First-principles data

Formula & Space group & System & Theory & Remark & Result \\
\hline
lithium aluminum boride LiAl2B6 & No. 191 & - & AM05 & - & volume per atom 8.3 Å³/atom \\
zirconium palladium silicide Zr3Pd2Si3 & No. 63 & - & PET-OMat-S (machine-learned potential) & - & VRH shear modulus G 82.86 GPa; Young's modulus E in the Hill approximation 210.3 GPa; Voigt-Reuss-Hill Poisson ratio ν_VRH 0.269; polycrystalline longitudinal sound velocity 6.141 km s⁻¹; polycrystalline shear wave velocity 3.451 km s⁻¹; Debye characteristic temperature from elastic data 444.4 K \\
Y-Ni-Zn compound Y2Ni2Zn & No. 71 & +1.5% shear strain between [100] and [010] & HSE & - & DOS near EF (about ±0.2 eV) 0.492 states/eV per atom; strain energy Es 0.648 meV/atom; σ_shear 0.746 GPa \\
VPt4Ge3 & I4/mmm & - & PET-OMat-S (machine-learned potential) & without LO-TO splitting & highest phonon wavenumber at q = 0 (without LO–TO splitting) 227 cm-1 \\